At the r2SCAN+rVV10 level, monoclinic Rb2LaSb4O12F in #12 shows a signed distance to the hull of all other phases (positive above) of 47 meV atom⁻¹.
At the r2SCAN level, Nb20Co3Pt6Al in P2/m shows a signed distance to the hull of all other phases (positive above) of 33 meV atom⁻¹ and a N(EF) of 0.83 per eV per atom.
At the r2SCAN+rVV10 level, hexagonal Ba2AgPb2AsTe3 in #187 shows a signed distance to the hull of all other phases (positive above) of 96 meV atom⁻¹.
According to r2SCAN, Ni2VSn in Cmcm has a signed distance to the hull of all other phases (positive above) of 164 meV atom⁻¹ and a N(EF) of 0.51 per eV per atom.
According to r2SCAN+rVV10, tetragonal AcBiO2Te in #107 (remark: with spin-orbit coupling) has a signed distance to the hull of all other phases (positive above) of 66 meV atom⁻¹.
At the r2SCAN+U level, monoclinic K2CuV2O8 in #4 shows a signed distance to the hull of all other phases (positive above) of 121 meV atom⁻¹.
At the r2SCAN level, hexagonal GaRe3N6 in #182 (remark: with spin-orbit coupling) shows a signed distance to the hull of all other phases (positive above) of 35 meV atom⁻¹.
At the r2SCAN level, Sc5Zr11HgB30Bi in P3m1 shows a signed distance to the hull of all other phases (positive above) of 33 meV atom⁻¹ and a N(EF) of 0.20 per eV per atom.
At the r2SCAN level, hexagonal Pd3Pt3BeTe2 in #189 shows a signed distance to the hull of all other phases (positive above) of 107 meV atom⁻¹ and a N(EF) of 0.49 per eV per atom.
According to r2SCAN+rVV10, ZnB2O4 in I-4 has a signed distance to the hull of all other phases (positive above) of 28 meV atom⁻¹.
At the r2SCAN level, triclinic KTlAl2As4S10 in #1 shows a signed distance to the hull of all other phases (positive above) of 11 meV atom⁻¹ and a cohesive energy of 3.50 eV per atom.
At the HSE06 level, orthorhombic Bi3Ni2CoO8 in #26 (remark: with spin-orbit coupling) shows a signed distance to the hull of all other phases (positive above) of 88 meV atom⁻¹.
According to r2SCAN+rVV10, orthorhombic MgBe3Te2Se2 in #31 has a signed distance to the hull of all other phases (positive above) of 57 meV atom⁻¹.
At the r2SCAN level, CrB-type HfPt shows a signed distance to the hull of all other phases (positive above) of -139 meV atom⁻¹ and a N(EF) of 0.40 per eV per atom.
According to r2SCAN, rhombohedral Ga4Ti7O16 in #166 has a signed distance to the hull of all other phases (positive above) of 109 meV atom⁻¹ and a N(EF) of 0.15 per eV per atom.
According to r2SCAN, monoclinic CdP2H in #13 has a signed distance to the hull of all other phases (positive above) of 38 meV atom⁻¹.